DFT results

Within OFR2, a lead dopant on an aluminum site (Pb_Al) in monoclinic AlBiS2 (C2/m) (on 1 of 8 sublattice sites) (remark: doubtful) is found to have a density of states within about 0.4 eV of the Fermi level of 0.165 states/eV per atom.
Within PET-OMat-S (machine-learned potential), Pd3Ni (I4/mmm) is found to have a bulk modulus of 158 GPa.
The (110) surface plane of tetragonal Hf2NbGe (P4/mmm) (film 7.4 angstroms in thickness) was studied in r²SCAN, where its density of states within about 0.2 eV of the Fermi level equals 0.854 states/eV per atom.
Within r²SCAN+D3(BJ), trigonal InGaAlAs3 (P3m1) is found to have a calculated widest gap near the Fermi level of 0.574 eV and a calculated gap between filled and empty levels of 0.574 eV.
Within vdW-DF3-opt1, a neutral He interstitial in TiPt6Ga (P4/mmm) (32-atom cell) is found to have a density of states within about 0.4 eV of the Fermi level of 0.467 states/eV per atom.
trigonal Ho2CN2O2 (P-3m1) was studied in HSE06, where its calculated band gap equals 5.09 eV.
monoclinic Ag2In2S3Te (C2) was studied in LDA, where its calculated widest gap near the Fermi level equals 0.276 eV and its calculated gap between filled and empty levels equals 0.276 eV.
monoclinic Mg15CuSi8 (Cm) was studied in LDA, where its density of states within about 0.4 eV of the Fermi level equals 0.258 states/eV per atom.